Calculated properties

## AsRhTe, (001)-oriented film, about 12 Å thick, with phosphorus in place of the outermost arsenic
HSE06 results
theoretical band gap: 0.5 eV